Computed values

At the r2SCAN+rVV10 level, ZB indium(III) arsenide shows a shear modulus of 28 GPa and a Young's modulus of 73 GPa. When it is measured, the shear modulus is 30.5 GPa (isotropic average) and the Young's modulus is 74 GPa.
According to r²SCAN, V2WMo [F-43m] has a shear modulus of 64 GPa and a Young's modulus of 176 GPa.
At the r2SCAN+U level, Li5NiO4 [Aea2] shows a shear modulus of 53 GPa and a Young's modulus of 132 GPa.
At the r²SCAN level, Sc3Ni8Ag [R3m] shows a shear modulus of 73 GPa and a Young's modulus of 190 GPa.
At the r²SCAN level, YBi(BO3)2 [R-3] shows a shear modulus of 53 GPa and a Young's modulus of 140 GPa.
According to r²SCAN, Ag2BeSiS4 [Pc] has a shear modulus of 25 GPa and a Young's modulus of 67 GPa.
According to r2SCAN+U, Ca3V2Si4O14 [C2/c] has a shear modulus of 41 GPa and a Young's modulus of 109 GPa.
At the r²SCAN level, ZnSnF6 [R-3] shows a shear modulus of 28 GPa and a Young's modulus of 61 GPa.
At the r²SCAN level, TiW [Cmmm] shows a shear modulus of 56 GPa and a Young's modulus of 154 GPa.
At the r2SCAN+rVV10 level, Ba11Cd6Sb12 [C2/m] shows a shear modulus of 23 GPa and a Young's modulus of 56 GPa.
According to r2SCAN+rVV10, ZnInAsSe [P-4m2] has a shear modulus of 27 GPa and a Young's modulus of 70 GPa.
At the r²SCAN level, orthorhombic Ca3Mn2O7 [Cmc21] shows a shear modulus of 86 GPa and a Young's modulus of 221 GPa.
According to r²SCAN, LiBeN [P21/c] has a shear modulus of 71 GPa and a Young's modulus of 171 GPa.
According to r²SCAN, cadmium thiogallate (CdGa2S4) has a shear modulus of 23 GPa and a Young's modulus of 59 GPa.
At the r2SCAN+rVV10 level, TmPd2Sn [Fm-3m] shows a shear modulus of 34.1 GPa and a Young's modulus of 94 GPa.
At the r²SCAN level, BaGdCuO2(BO3) [P4bm] shows a shear modulus of 63.9 GPa and a Young's modulus of 163 GPa.